{"compound": "amorphous MoO3 with 4.1 OH per nm² (a model of molybdenum's native oxide), carrying the product of Ru(PhEt)(Et-chd) → Ru(PhEt)* + Et-chd", "system": "reaction Ru(PhEt)* + H2 → RuH(PhEt·H)*, 1.46 nm² cell", "method": "optB88-vdW//r2SCAN+rVV10", "remark": "not checked against measurements; one patch of a glass that a learned potential made; the precursor's own reaction is doubtful", "reaction energy before product desorption, relative to the separated reactants [eV]": 0.03}
{"compound": "pristine TiN(100)", "system": "MoCl5 adsorbed on a full inhibitor layer of benzoic acid (bound by PhCOOH → C7H5O2* + ½ H2; 5.6 per nm²), less one molecule per cell,, 1.78 nm² cell", "method": "transition-state theory on rev-vdW-DF2//r2SCAN+rVV10", "remark": "not checked against measurements; each molecule is taken to wait as the bound ion; the adsorbed precursor is ionized, so this holds only at about one per cell; with estimated vibrations", "Arrhenius activation energy for molecular desorption (400 °C) [eV]": 1.45, "log10 of the molecular desorption rate constant in s⁻¹ at 250 °C": 2.9, "log10 of the molecular desorption rate constant in s⁻¹ at 400 °C": 6.0, "log10 of the molecular desorption rate constant in s⁻¹ at 550 °C": 8.0}
{"compound": "bare W(110)", "system": "tetrakis(dimethylamido)hafnium adsorbed on a full inhibitor layer of aniline (bound by aniline → C6H6N* + ½ H2; 2.7 per nm²), less one molecule per cell,, 1.48 nm² cell", "method": "transition-state theory on rev-vdW-DF2//r2SCAN+rVV10", "remark": "not checked against measurements; with estimated vibrations", "Arrhenius activation energy for molecular desorption (250 °C) [eV]": 0.76, "log10 of the molecular desorption rate constant in s⁻¹ at 150 °C": 10.0, "log10 of the molecular desorption rate constant in s⁻¹ at 250 °C": 11.7, "log10 of the molecular desorption rate constant in s⁻¹ at 350 °C": 12.9}
{"compound": "amorphous Al2O3 surface bearing 7.2 OH groups per nm²", "system": "reaction C4H10O3P* + H2O → BuPO3H2 + OH* at a full inhibitor layer of butylphosphonic acid (bound by BuPO3H2 + OH* → PC4H10O3* + H2O; 5.4 per nm²), 1.11 nm² cell, gas at 10 Pa", "method": "transition-state theory on ωB97M-V//r2SCAN+rVV10", "remark": "r2SCAN+rVV10 missed its lab check on layers' densities and losses; an upper limit; one patch of a glass that a learned potential made; the reference surface relaxed to a lower form; the slab has a lower form", "Arrhenius Ea of the reaction from the adsorbed state at 250 °C [eV]": 1.07, "base-10 logarithm of the unimolecular rate constant from the adsorbed state in s⁻¹ at 250 °C": 1.0, "base-10 logarithm of the reactive sticking coefficient, 250 °C": -12.1}
{"compound": "amorphous HfO2 surface bearing 6.7 OH groups per nm²", "system": "reaction Hf(NMe2)4 → HfC8H24N4(H)* (in which the surface's O-H bond parts, with what it took from the surface in brackets; Hf(NMe2)4 = tetrakis(dimethylamido)hafnium) at a full inhibitor layer of dichlorodimethylsilane (bound by SiMe2Cl2 + H* → SiC2H6Cl* + HCl; 3.3 per nm²), 1.19 nm² cell", "method": "r2SCAN+rVV10", "remark": "one patch of a glass that a learned potential made", "TS bond length of the reacting N–H pair [Å]": 1.41, "TS bond length of the reacting O–H pair [Å]": 1.18}
{"compound": "bare Mo(110) surface", "system": "reaction [C4H9S]* + MoF6 → F* + [C4H9S]MoF5* at a full inhibitor layer of butanethiol (bound by BuSH → C4H9S* + ½ H2; 5.9 per nm²), 1.54 nm² cell", "method": "rev-vdW-DF2//r2SCAN+rVV10", "remark": "not checked against measurements; from a constrained structure, not a true saddle; the top may be a constrained point on the way into the layer", "ETS − E(separated reactants) [eV]": 0.70}
{"compound": "bare Ru(0001) surface", "system": "reaction [C6H17N2Si]* + HfCp2Me2 → Me* + [C6H17N2Si]Hf(C5H5)2Me* (HfCp2Me2 = bis(cyclopentadienyl)dimethylhafnium) at a full inhibitor layer of bis(dimethylamino)dimethylsilane (bound by SiMe2(NMe2)2 → SiC6H17N2* + ½ H2; 1.9 per nm²), less one molecule per cell,, 1.57 nm² cell", "method": "rev-vdW-DF2//r2SCAN+rVV10", "remark": "not checked against measurements", "reaction energy before product desorption, relative to the separated reactants [eV]": 0.33}
{"compound": "bare Cu(100) surface", "system": "reaction MoCl5 → MoCl4* + Cl* at a full inhibitor layer of (dimethylamino)trimethylsilane (bound by SiMe3(NMe2) → SiC5H14N* + ½ H2; 2.0 per nm²), 1.01 nm² cell", "method": "r2SCAN+rVV10", "remark": "an unconfirmed saddle", "TS bond length of the reacting Mo–Cl pair [Å]": 2.94, "TS bond length of the reacting Cl–Cu pair [Å]": 2.29}
{"compound": "Si0.5Ge0.5(100) with OH on each dimer's Si and H on its Ge, on alternate sides of the row", "system": "reaction O-[C3H9Si]* + Hf(NMe2)4 → O-Hf(NMe2)3* + [C3H9Si]NMe2 (Hf(NMe2)4 = tetrakis(dimethylamido)hafnium) at a full inhibitor layer of (dimethylamino)trimethylsilane (bound by SiMe3(NMe2) + H* → SiC3H9* + C2H7N; 3.3 per nm²), less one molecule per cell,, 1.22 nm² cell, gas at 10 Pa", "method": "transition-state theory on r2SCAN+rVV10", "remark": "not checked against measurements; from a constrained structure, not a true saddle; one random arrangement of the alloy; with estimated vibrations", "log10(r_net / s⁻¹) per site at 150 °C, competing reactions neglected": -26.6, "log10(r_net / s⁻¹) per site at 250 °C, competing reactions neglected": -22.8, "log10(r_net / s⁻¹) per site at 350 °C, competing reactions neglected": -20.1}
{"compound": "fluorine-functionalized amorphous SiO2 at a coverage of 4.1 F/nm²", "system": "reaction Ru(PhEt)(Et-chd) → Ru(PhEt)* + Et-chd (Ru(PhEt)(Et-chd) = (1-ethyl-1,4-cyclohexadiene)(ethylbenzene)ruthenium), 1.45 nm² cell, gas at 10 Pa", "method": "transition-state theory on r2SCAN+rVV10", "remark": "this method missed its lab check on sticking probabilities; a higher saddle may lie on the way; a lower path may exist; a structure isn't fully relaxed; an unconfirmed saddle; an upper limit; one patch of a glass that a learned potential made; the slab has a lower form", "base-10 logarithm of the reactive sticking coefficient, 250 °C": -26.5}
{"compound": "AlN(0001), with NH2 on three in four of the top Al atoms and NH3 on the rest, carrying the product of Mo(cht)(CO)3 → Mo(cht)(CO)2* + CO", "system": "reaction Mo(cht)(CO)2* + H2 → Mo(cht)(CO)(H2)* + CO, 1.00 nm² cell, gas at 10 Pa", "method": "transition-state theory on optB88-vdW//r2SCAN+rVV10", "remark": "not checked against measurements; the ligand could probably leave far faster unaided; the polar slab has an unscreened field; with estimated vibrations", "log10(r_net / s⁻¹) per site at 150 °C, competing reactions neglected": -19.0, "log10(r_net / s⁻¹) per site at 250 °C, competing reactions neglected": -14.7, "log10(r_net / s⁻¹) per site at 350 °C, competing reactions neglected": -11.7, "log10(r_net / s⁻¹) per site at 450 °C, competing reactions neglected": -9.6}
{"compound": "pristine C54-TiSi2(001)", "system": "reaction C4H7O* + H2O → butanal + OH* at a full inhibitor layer of butanal (bound by butanal → C4H7O* + H*; 3.8 per nm²), 1.57 nm² cell, gas at 10 Pa", "method": "transition-state theory on optB88-vdW//r2SCAN+rVV10", "remark": "r2SCAN+rVV10 missed its lab check on layers' densities and losses; the saddle covers only part of the step; the slab has a lower form", "Arrhenius Ea of the reaction from the adsorbed state at 250 °C [eV]": 0.03, "base-10 logarithm of the unimolecular rate constant from the adsorbed state in s⁻¹ at 250 °C": 10.7, "base-10 logarithm of the reverse rate coefficient in s⁻¹ at 250 °C": 5.2, "base-10 logarithm of the reactive sticking coefficient, 250 °C": -0.5}
{"compound": "bare Ir(111) surface", "system": "tetrakis(dimethylamido)hafnium adsorbed on a full inhibitor layer of (dimethylamino)trimethylsilane (bound by SiMe3(NMe2) → SiC5H14N* + ½ H2; 1.9 per nm²), less one molecule per cell,, 1.59 nm² cell", "method": "rev-vdW-DF2//r2SCAN+rVV10", "remark": "not checked against measurements", "non-dissociative adsorption energy (negative if bound) [eV]": -2.35}
{"compound": "a-Si3N4 with 4.3 NH2/nm² and 4.3 NH/nm²", "system": "reaction [C2H5S2]* + Ru(tmm)(CO)3 → [C2H5S2]Ru(tmm)(CO)2* + CO (Ru(tmm)(CO)3 = tricarbonyl(trimethylenemethane)ruthenium) at a full inhibitor layer of 1,2-ethanedithiol (bound by ethanedithiol + NH2* → C2H5S2* + NH3; 3.4 per nm²), 1.16 nm² cell", "method": "ωB97M-V//r2SCAN+rVV10", "remark": "not checked against measurements; an unconfirmed saddle; its edge-sharing tetrahedra may be unusually reactive; one patch of a glass that a learned potential made; the reference layer relaxed to a lower form; the slab has a lower form", "ETS − E(separated reactants) [eV]": 0.99}
{"compound": "W native oxide, modeled as a-WO3 with 4.1 OH/nm²", "system": "reaction Si(nPr)(OMe)3 → Si(nPr)(OMe)2* + OMe* (Si(nPr)(OMe)3 = trimethoxy(propyl)silane), 1.46 nm² cell", "method": "rev-vdW-DF2//r2SCAN+rVV10", "remark": "r2SCAN+rVV10 missed its lab check on barriers; a higher saddle may lie on the way; an unconfirmed saddle; one patch of a glass that a learned potential made", "ΔE‡ (from the adsorbed state) [eV]": 1.04, "ETS − E(separated reactants) [eV]": -0.10}
{"compound": "hydroxylated monoclinic ZrO2(-111), with 4.5 bridging OH per nm², carrying the product of O-H* + Ru(EtCp)(dmpd) → O-Ru(EtCp)* + Hdmpd", "system": "H2 adsorbed, 1.33 nm² cell", "method": "rev-vdW-DF2//r2SCAN+rVV10", "remark": "not checked against measurements; includes a rearrangement of the surface", "non-dissociative adsorption energy (negative if bound) [eV]": 0.01}